DFT results

Formula; Space group; System; Functional; Remark; Result
strontium metasilicate; P2_12_12_1; -; r2SCAN; signs depend on the cell's orientation; "piezoelectric stress coefficient (e14) -0.09 C/m²; piezoelectric stress coefficient (e25) -0.04 C/m²; piezoelectric stress coefficient (e36) -0.18 C/m²"
Ca2RuSbO6; P2_1/c; at 300 K; r2SCAN; -; "frequency below which heat is carried (50%) 81 cm-1; frequency below which heat is carried (90%) 206 cm-1"